First-principles data

DFT (r2SCAN) run on AgCu2GaS4 (I-42m), substitutional As on the S site (As_S), 1 out of 16 finished: DOS within ~0.4 eV of EF = 0.575 states/eV per atom